DFT results

compound  space group  case  functional  result
BiAuO₃  Pbcm  at 300 K  r²SCAN  a-axis lattice thermal conductivity 0.92 W/m-K; lattice thermal conductivity along the b axis 1.5 W/m-K; phonon thermal conductivity parallel to c 2.5 W/m-K
Rb₂PbO₃  Cmc2₁  -  r²SCAN  na 1.759; refractive index nb (E ∥ b) 1.815; index of refraction for c-polarized light 1.989